When a Pb substitutional on Pt in Pt2Si3 in P6_3/mmc, No. 194 (6.25% Pb) is calculated with OFR2, the density of states within about 0.4 eV of the Fermi level is 0.278 states/eV per atom.